Simulation summary

r²SCAN+rVV10 run on B-ended Ta2B(001) with a Pd(111) overlayer finished: interfacial separation = 1.60 Å